Simulation summary

CoMn3(221) slab in P42/mnm by DFT (r2SCAN) => E_surf 2.01 J/m²
Cu5TeS4 in P1 by DFT (r2SCAN) => formation energy -0.24 eV atom⁻¹
LiCuMn3Te4 in Pna21 by DFT (r2SCAN) => maximal altermagnetic spin-splitting energy 0.31 eV, mean altermagnetic band splitting 0.082 eV, stabilization energy of the best altermagnetic state over the best non-altermagnetic state 12.8 meV per magnetic atom
FeMn5Ge2(100) slab in P-4m2 by DFT (r2SCAN) => E_surf 1.69 J/m²
InCoTeO5 in P21/m by r2SCAN+U+rVV10 => mass density 5.82 g/cm³, E_hull (compound itself excluded from the hull) 95 meV per atom
Bi2SnHg in R-3m by r2SCAN+rVV10 => E_rel (chalcopyrite) 46 meV per atom
RuBiO4 in C2/c by hybrid DFT (HSE06) => net magnetization 0.00 Bohr magnetons per atom
VSeF2 in P21/c by r2SCAN+U+rVV10 => mass density 4.12 g/cm³, E_hull (compound itself excluded from the hull) 118 meV per atom
Ni3Sc5CaP3S3 in Cmc21 by DFT (r2SCAN) => volume 16.6 A^3/atom
Th2Fe2In in Immm by DFT (r2SCAN) => net magnetization 0.62 Bohr magnetons per atom
ClF10B in P4/n by DFT (r2SCAN) => mass density 2.64 g/cm³, E_hull (compound itself excluded from the hull) -6 meV per atom, atomization energy per atom 2.70 eV atom⁻¹
Ni3BaSe4 in P6/mmm by DFT (r2SCAN) => volume 24.1 A^3/atom
Ga2TaTiHf2 in P-4m2 by DFT (r2SCAN) => formation energy -0.42 eV atom⁻¹
TiIn8CaNa10S20 in P2 by derived from DFT (r2SCAN) => starting DFT (r2SCAN) gap for G0W0 1.66 eV
RuMg in P21 by DFT (r2SCAN) => formation energy -0.07 eV atom⁻¹
Ti2Hf2ScAuBa6O18 in P3m1 by DFT (r2SCAN) => shear elastic modulus 67 GPa, Young's modulus 173 GPa